LAK on r²SCAN geometries gives an In atom (bonded to 6 O at 2.07 to 2.51 Å) in amorphous oxide with a metal composition of In:Ga:Zn = 3:2:1 (pristine structure from quench run 4) (remark: such values missed their lab check, which had only other elements; a learned potential made the glass) a QCC C_Q for In-115 of -322 MHz.

r²SCAN with semicore states gives an In atom (bonded to 6 O at 2.06 to 2.61 Å) in amorphous oxide with a metal composition of In:Ga:Zn = 10:1:1 (pristine structure from quench run 5) (remark: such values missed their lab check, which had only other elements; a learned potential made the glass) a QCC C_Q for In-115 of 272 MHz.

r²SCAN with semicore states predicts that an In atom (bonded to 6 O at 2.15 to 2.25 Å) in amorphous oxide with a metal composition of In:Ga:Zn = 4:1:1 (pristine structure from quench run 7) (remark: such values missed their lab check, which had only other elements; a learned potential made the glass) has a QCC C_Q for In-115 of 176 MHz.

LAK on r²SCAN geometries predicts that an In atom (bonded to 6 O at 2.11 to 2.23 Å) in a-InGaO (In:Ga = 1:5) (pristine structure from quench run 3) (remark: such values missed their lab check, which had only other elements; a learned potential made the glass) has a QCC C_Q for In-115 of -70 MHz.